Simulation summary

Calculations on La2Ag3ZnGa4 (P-4m2, #115) with DFT-r2SCAN yield a distance between the nearest silver and gallium atoms of 2.55 angstrom, a distance between the nearest zinc and gallium atoms of 2.61 angstrom and a distance between the nearest lanthanum and gallium atoms of 3.36 angstrom.
Calculations on Ca2Pd3Al5 (Ibam) with DFT-r2SCAN yield a distance between the nearest palladium and aluminum atoms of 2.51 angstrom and a distance between the nearest calcium and aluminum atoms of 3.16 angstrom.
Calculations on Ba2NF (P-3m1, #164) with DFT-r2SCAN yield a distance between the nearest barium and nitrogen atoms of 2.72 angstrom and a distance between the nearest barium and fluorine atoms of 2.92 angstrom.
With r2SCAN+U, we obtain for GdAg2CrO4 (P-3m1, #164) a distance between the nearest silver and oxygen atoms of 2.07 angstrom, a distance between the nearest chromium and oxygen atoms of 2.09 angstrom and a distance between the nearest gadolinium and oxygen atoms of 2.25 angstrom.
With r2SCAN+rVV10, we obtain for TaOBrCl2 (C2/m, #12) a distance between the nearest tantalum and oxygen atoms of 1.91 angstrom, a distance between the nearest tantalum and chlorine atoms of 2.28 angstrom and a distance between the nearest tantalum and bromine atoms of 2.43 angstrom.
Calculations on BaLa4Mg5 (P4/mmm) with DFT-r2SCAN yield a distance between the nearest lanthanum and magnesium atoms of 3.44 angstrom and a distance between the nearest barium and magnesium atoms of 3.77 angstrom.
With DFT-r2SCAN, we obtain for La4NiGe3 (Pmm2) a distance between the nearest nickel and germanium atoms of 2.49 angstrom, a Ge–Ge nearest-neighbor distance of 2.70 angstrom, a distance between the nearest lanthanum and nickel atoms of 3.10 angstrom and a distance between the nearest lanthanum and germanium atoms of 3.13 angstrom.
Calculations on CaCo3Ge2 (P6/mmm, #191) with DFT-r2SCAN yield a distance between the nearest cobalt and germanium atoms of 2.39 angstrom and a distance between the nearest calcium and germanium atoms of 3.03 angstrom.
With r2SCAN+U, we obtain for Am2ZrTiO6 (I4/m, #87) a distance between the nearest titanium and oxygen atoms of 1.99 angstrom, a distance between the nearest zirconium and oxygen atoms of 2.09 angstrom and a distance between the nearest americium and oxygen atoms of 2.55 angstrom.
Calculations on Sc4Ag (C2/m, #12) with DFT-r2SCAN yield a distance between the nearest scandium and silver atoms of 2.89 angstrom.
Calculations on Sr2Cu4AgSb3 (P-4m2, #115) with DFT-r2SCAN yield a distance between the nearest copper and antimony atoms of 2.56 angstrom, a distance between the nearest copper and silver atoms of 2.63 angstrom and a distance between the nearest strontium and antimony atoms of 3.39 angstrom.
With r2SCAN+rVV10, we obtain for TlCuSnTe3 (P21/m) a Cu–Cu nearest-neighbor distance of 2.54 angstrom, a distance between the nearest copper and tellurium atoms of 2.58 angstrom, a distance between the nearest tin and tellurium atoms of 2.94 angstrom and a distance between the nearest thallium and tellurium atoms of 3.40 angstrom.